## CaIr2Zn4 (I4/mmm)
DFT (r2SCAN) results
Bader partial charge averaged over Ca sites: 1.35 e
Bader partial charge averaged over Ir sites: -0.98 e
Bader partial charge averaged over Zn sites: 0.15 e